{"formula": "ZrTiPd6", "sg": "P63/mmc", "xc": "SevenNet-l3i5 (machine-learned potential)", "bulk elastic modulus [GPa]": 169}
{"formula": "Fe3Co5Ni2", "sg": "Cm, #8", "xc": "MACE-MPA-0 (machine-learned potential)", "bulk elastic modulus [GPa]": 166}
{"formula": "Ba2NiF6", "sg": "P-3m1", "xc": "PET-OMat-S (machine-learned potential)", "bulk elastic modulus [GPa]": 70}
{"formula": "MgAgCu2", "sg": "I4/mmm", "xc": "PET-MAD-S 1.6 (machine-learned potential)", "bulk elastic modulus [GPa]": 92}
{"formula": "Hf2WTiO8", "sg": "Immm, #71", "xc": "PBEsol", "bulk elastic modulus [GPa]": 228}
{"formula": "Sn3Ge4S3Te4", "sg": "Cm, #8", "xc": "PET-OMAD-S (machine-learned potential)", "bulk elastic modulus [GPa]": 38}
{"formula": "Nb7Rh6", "sg": "R-3m, #166", "xc": "SevenNet-0 (machine-learned potential)", "bulk elastic modulus [GPa]": 201}
{"formula": "AgHg2GaSeS3", "sg": "Cm, #8", "xc": "PET-OMat-S (machine-learned potential)", "bulk elastic modulus [GPa]": 51}
{"formula": "LaCoIr", "sg": "Imma, #74", "xc": "MACE-MPA-0 (machine-learned potential)", "bulk elastic modulus [GPa]": 131}
{"formula": "RbTlIn2I2Cl2", "sg": "P2/m, #10", "xc": "optB88-vdW", "bulk elastic modulus [GPa]": 17}
{"formula": "Nb4VRu3", "sg": "Cmmm, #65", "xc": "PET-OMat-S (machine-learned potential)", "bulk elastic modulus [GPa]": 219}
{"formula": "LaGa", "sg": "Cmcm, #63", "xc": "PBEsol", "bulk elastic modulus [GPa]": 61}
{"formula": "K2TeI2Br2", "sg": "Fmmm, #69", "xc": "PET-MAD-S 1.6 (machine-learned potential)", "bulk elastic modulus [GPa]": 11}
{"formula": "CsRb2I3Br6", "sg": "C2/m, #12", "xc": "PET-OMat-S (machine-learned potential)", "bulk elastic modulus [GPa]": 8}
{"formula": "NiPd5Sn8", "sg": "P1", "xc": "MACE-MPA-0 (machine-learned potential)", "bulk elastic modulus [GPa]": 87}
{"formula": "La10ZnAgPb6", "sg": "P-31m, #162", "xc": "r2SCAN", "bulk elastic modulus [GPa]": 48}
{"formula": "RbKCu2H4", "sg": "F-43m, #216", "xc": "PBEsol", "remark": "doubtful: the cell's symmetry or starting geometry may have kept it from a lower structure", "bulk elastic modulus [GPa]": 42}
{"formula": "Al6N5As", "sg": "P31m, #157", "xc": "MACE-MPA-0 (machine-learned potential)", "bulk elastic modulus [GPa]": 169}
{"formula": "Mg2HgZnSe3S", "sg": "Cm, #8", "xc": "PET-OMat-S (machine-learned potential)", "bulk elastic modulus [GPa]": 49}
{"formula": "RbK2Bi", "sg": "P-6m2", "xc": "PET-MAD-S 1.6 (machine-learned potential)", "bulk elastic modulus [GPa]": 11}
{"formula": "Cs2Tl3Br5", "sg": "C2/m, #12", "xc": "PET-MAD-S 1.6+D3(BJ) (machine-learned potential)", "bulk elastic modulus [GPa]": 15}
{"formula": "Al4Sb3P", "sg": "P-43m, #215", "xc": "SOGGA11", "bulk elastic modulus [GPa]": 62}
{"formula": "FrCs3H4O4", "sg": "P1, #1", "xc": "PBEsol", "bulk elastic modulus [GPa]": 24}
{"formula": "LaPtAs", "sg": "I4_1md, #109", "xc": "PBEsol", "bulk elastic modulus [GPa]": 118}